{"formula": "Gd2H2ICl3", "sg": "P3m1", "xc": "r2SCAN+rVV10", "Bader partial charge averaged over Gd sites [e]": 1.95, "Bader partial charge averaged over H sites [e]": -0.60, "Bader partial charge averaged over I sites [e]": -0.56, "Bader partial charge averaged over Cl sites [e]": -0.71}
{"formula": "NiPd5Zn4", "sg": "P4/mmm", "xc": "r²SCAN", "Bader partial charge averaged over Ni sites [e]": 0.27, "Bader partial charge averaged over Pd sites [e]": -0.43, "Bader partial charge averaged over Zn sites [e]": 0.48}